Simulation summary

According to optB88-vdW, Ba2MgAu4Si3 [#115] has a DOS near EF (about ±0.4 eV) of 0.432 states/eV per atom.